Q: What does GGA-PBEsol give for the band of the antisymmetric Si-N stretch of N bonded to Hf and two Si (one mode per cell) at the reacting site after the step N-HfCl3* + NH3 → N-HfCl2(NH2)* + HCl (earlier: HfCl4 binds at N-H and loses Cl as HCl) on β-Si₃N₄(0001) with 6.0 NH₂/nm² and 6.0 NH/nm² (1.5 nm² cell) (remark: not checked against measurements; the product may have lower forms; rough, from few k-points)?
A: The IR band intensity per simulation cell (sum over both field directions parallel to the surface) is 590 km/mol.

Task: estimate the GGA-PBEsol result for the band of the bend of CH bonded to two C and Hf (mixed with the C-C stretch of CH bonded to two C and Hf; O-C stretch of CH3 bonded to O; the 2nd highest in wavenumber of 5 such; 6 modes per cell) at the reacting site after the step O-H* + Hf(MeCp)2Me(OMe) → O-Hf(MeCp)2(OMe)* + CH4 on SiO₂(101) (α-cristobalite, 4.9 single silanols/nm²) (1.6 nm² cell) (remark: not checked against measurements; the product may have lower forms; rough, from few k-points).
Answer: IR band intensity per simulation cell (sum over both field directions parallel to the surface) 160 km/mol